Electrons in Ba2CaC6O6N6 in R-3 was studied in HSE06 + SOC, where its maximum PF/τ at room temperature equals 18 ×10¹⁰ W/(m K² s), its maximum PF/τ at 600 K equals 22 ×10¹⁰ W/(m K² s) and its maximum PF/τ at 900 K equals 23 ×10¹⁰ W/(m K² s).
pilsenite (Bi4Te3) in R-3m was studied in r2SCAN+rVV10, where its mean Bi on-site force constant equals 76 N/m and its mean Te on-site force constant equals 64 N/m.